Simulation summary

According to r²SCAN+rVV10, Ra2H2S (space group P-3m1) has a formation energy of -1.22 eV/atom. According to r²SCAN+rVV10, NaBC6H3F5 (space group P21) has an average electron effective mass of 0.73 mₑ. According to r²SCAN, Ti3Rh5 (space group Pbam) has an average atomic basin volume of titanium from Bader analysis of 9.0 Å^3 and an average atomic basin volume of rhodium from Bader analysis of 17.6 Å^3. At the r²SCAN level, Sc$_{6}$Ir$_{5}$Pt (space group Cmmm) shows an average atomic basin volume of scandium from Bader analysis of 9.5 Å^3, an average atomic basin volume of iridium from Bader analysis of 24.1 Å^3 and an average atomic basin volume of platinum from Bader analysis of 23.7 Å^3. At the r²SCAN + SOC level, Ba2AgSb (space group Fm-3m) shows a spin-orbit-induced spin splitting in the valence band of 0.00 meV, a spin-splitting parameter α of the valence band of 0.00 eV Å, a SOC-induced conduction-band spin splitting of 0.00 meV and a spin-splitting parameter α of the conduction band of 0.00 eV Å. According to r²SCAN shifted to the HSE06 gap, In$_{2}$GeS$_{4}$ (space group C2/m) has a calculated offset of the absorption onset above the band gap of 0.70 eV, an E$_{onset}$ (direct absorption, α = 10/μm) of 1.96 eV, an optical absorption coefficient for vertical transitions at a wavelength of 589 nm of 15 per μm and a maximum theoretical PV efficiency for a 0.5-micrometer-thick absorber (direct absorption only) of 15.0 %. According to r²SCAN+rVV10, Y$_{6}$ZnTe$_{3}$S$_{2}$ (space group C2/m) has a bulk modulus of 71 GPa. According to r²SCAN+rVV10, Sb$_{2}$S$_{6}$O$_{21}$ (space group P$\bar{1}$) has a shear modulus of 15.5 GPa, an elastic modulus of 38.9 GPa, a Poisson's ratio of 0.25, a density of 3.35 g/cm3, a K of 25.1 GPa and a universal anisotropy index A^U of 1.8.